DFT results

## baddeleyite-type hafnium oxide, complex of titanium substituting for hafnium and carbon substituting for oxygen (Ti_Hf–C_O), charge -1, spin 1/2, on the O site with 4 Hf at a mean 2.20 Å, about C1 symmetry, nucleus: Hf with 6 O at 2.03 to 2.28 Å and 1 C at 2.25 Å, 2.25 Å from the atom with the most spin
DD-PBE0 on HSE06 geometries results
remark: this charge is never the stable one
N↑ − N↓ in the atom's Voronoi cell: 0.024 electrons

## hydroxylated α-cristobalite SiO2(101) (single silanols, 4.9 OH/nm²), band of the bend of OH bonded to Si (mixed with the Si-O stretch of OH bonded to Si; motion of the slab's own bonds; the higher in wavenumber of 2 such; one mode per cell) at the reacting site before the step Ga-O-H* + HfCl4 → Ga-O-HfCl3* + HCl (earlier: GaMe3 binds at O-H and loses Me as CH4, then H2O replaces the grafted group's Me with OH, releasing CH4 (twice)), 1.6 nm² cell
DFT-PBEsol results
remark: not checked against measurements; another conformer than in r2SCAN+rVV10
infrared intensity per cell for polarization perpendicular to the surface: 290 km/mol